First-principles data

[r2SCAN+rVV10] Pca2_1 HfO₂ (001) slab in vacuum (4 cation layers), polar axis along c, 2 × (O → 2 F) per face per 26 Å² cell, face polarity as cut (remark: not checked against measurements; the film left that phase as it relaxed, and what it became depends on the search): ⟨M–F⟩ bond length of 2-coordinated F at the positive polar (P⁺) termination = 2.10 Å, mean Bader partial charge on fluorine atoms bridging 2 cations at the face toward which the polarization points = -0.74 e, ⟨M–O⟩ bond length of 3-coordinated O at the positive polar (P⁺) termination = 2.06 Å, mean Bader partial charge on oxygen atoms bridging 3 cations at the face toward which the polarization points = -1.28 e
[r2SCAN+rVV10] Pca2_1 ZrO₂ (111) slab in vacuum (10 cation layers), polarized along c, with F⁻ adsorbates on the positive surface and fluorine substituted for oxygen on the negative, each at a coverage of 1 per 46 Å² (remark: not checked against measurements): ⟨M–F⟩ bond length of 2-coordinated F at the positive polar (P⁺) termination = 2.28 Å, mean Bader partial charge on fluorine atoms bridging 2 cations at the face toward which the polarization points = -0.77 e, ⟨M–O⟩ bond length of 2-coordinated O at the positive polar (P⁺) termination = 2.01 Å, mean Bader partial charge on oxygen atoms bridging 2 cations at the face toward which the polarization points = -1.25 e, ⟨M–O⟩ bond length of 3-coordinated O at the positive polar (P⁺) termination = 2.18 Å, mean Bader partial charge on oxygen atoms bridging 3 cations at the face toward which the polarization points = -1.33 e